{"compound": "Pb₂RuTaO₆", "space_group": "P4/mmm", "method": "PET-OMat-S (machine-learned potential)", "volume per atom [Å³/atom]": 13}
{"compound": "Sn₄SbAs₂", "space_group": "P1", "method": "DFT (PBEsol)", "cell length a [Å]": 7.306, "b-axis length [Å]": 7.375, "cell length c [Å]": 8.257, "density ρ [g/cm³]": 6.016, "average nearest-neighbour interatomic distance [Å]": 2.727}
{"compound": "La₃TiSb₅", "space_group": "P6₃/mcm", "system": "-2% uniaxial strain along [11-20]", "method": "r2SCAN meta-GGA", "remark": "doubtful", "DOS within ~0.4 eV of E_F [states/eV per atom]": 0.379}
{"compound": "K₄HClBr₂", "space_group": "P2/m", "method": "r2SCAN-L", "m_e* [m0]": 0.84}
{"compound": "Y₃Li₄Ge₄", "space_group": "Immm", "method": "MACE-MPA-0 (machine-learned potential)", "bulk modulus [GPa]": 62}
{"compound": "Mo₃NbAl₂N₂", "space_group": "P3m1", "method": "r2SCAN meta-GGA", "DOS within ~0.2 eV of E_F [states/eV per atom]": 0.739}
{"compound": "PdTe₆Br₂", "space_group": "P1̄", "method": "r2SCAN+rVV10", "DOS within ~0.2 eV of E_F [states/eV per atom]": 0.224}
{"compound": "Mo₂Cr₃", "space_group": "I4/mmm", "method": "DFT (PBEsol)", "DOS within ~0.2 eV of E_F [states/eV per atom]": 0.756}
{"compound": "NiZr₄N₅", "space_group": "I4/m", "method": "DFT (PBEsol)", "remark": "without LO-TO splitting", "highest optical phonon frequency at Γ [1/cm]": 558}
{"compound": "LiTiPtGa", "space_group": "P4/nmm", "method": "DFT (PBEsol)", "calculated bandgap energy [eV]": 0.0}
{"compound": "Zn₂HgSSe₂", "space_group": "Cmc2₁", "method": "SCAN0", "calculated bandgap energy [eV]": 2.5}
{"compound": "C₂Br₆Zn", "space_group": "P2₁/c", "system": "at 2 GPa", "method": "DSH", "calculated minimum direct band gap [eV]": 4.753}